Computed values

According to r²SCAN+rVV10, trigonal Br6 Nd1 Pb1 Tl1 (P-31c) has an electron mass (in the ab plane) of 3.8 m_e and an electron mass (along c) of 1.8 m_e.
According to r2SCAN, tetragonal Ga2 Gd3 (I4/mcm) has a mean Bader charge (Gd) of 1.23 e and a mean Bader charge (Ga) of -1.85 e.
At the r2SCAN level, orthorhombic Ge2 La1 Ru1 (Pnma) shows an electrons per atom (filled shells, Ge 4s) of 1.3, a band centre from the Fermi level (filled shells, Ge 4s) of -8.75 eV, an electrons per atom (filled shells, Ge 4p) of 2.7 and a band centre from the Fermi level (filled shells, Ge 4p) of -3.01 eV.
At the r2SCAN level, orthorhombic Ge2 Ir1 U1 (Immm) (remark: metallic, and in good metals electrons carry most of the heat) shows a bulk over shear modulus of 2.27, a longitudinal sound speed of 4.14 km/s, a transverse sound speed of 2.18 km/s, a mean sound speed of 2.44 km/s, a Debye temperature of 271 K and a minimum lattice thermal conductivity of 0.66 W/(m K).
At the r2SCAN level, Ca3Ag2Zn (Cmmm) shows a colour CIELAB (L*) of 77, a colour CIELAB (a*) of 3, a colour CIELAB (b*) of 4 and a colour CIELAB (C*) of 5.
At the r2SCAN level, tetragonal Nb4 Ta1 Zn1 (P4/mmm) shows a formation energy of -0.03 eV per atom.
At the HSE06 level, triclinic Co1 Cr1 O6 Pa1 (P-1) shows a calculated band gap of 2.08 eV.
According to r2SCAN, tetragonal Ag1 Ge1 In1 O4 (I-4) has a nearest neighbours (Ge–O) of 1.75 Å, a nearest neighbours (In–O) of 2.05 Å and a nearest neighbours (Ag–O) of 2.38 Å.
According to r²SCAN+rVV10, orthorhombic C4H4CuN3O3 (Pnma) has a mean Bader basin volume (Cu) of 13.5 Å³, a mean Bader basin volume (C) of 9.6 Å³, a mean Bader basin volume (O) of 14.9 Å³, a mean Bader basin volume (N) of 10.2 Å³ and a mean Bader basin volume (H) of 5.3 Å³.
According to r2SCAN, tetragonal Cd1 Pd2 Yb2 (P4/mbm) has a resistivity times mean free path along worst axis of 17.9 ×10⁻¹⁶ Ω m².
According to r2SCAN, cubic F19 Mg6 Sr4 (I23) has a mean Bader basin volume (Sr) of 17.9 Å³, a mean Bader basin volume (Mg) of 4.4 Å³ and a mean Bader basin volume (F) of 15.0 Å³.
According to HSE06, rhombohedral I6 Mn1 Na2 Sr1 (R3) has a calculated least direct gap of 4.47 eV and a calculated band gap with spin-orbit coupling of 4.16 eV.